At the GGA-PBEsol level, Cu₃TaS₃Te (space group No. 160) ([0001], [11̄00] shear strain component = +3.38%) shows a calculated bandgap energy of 1.4 eV.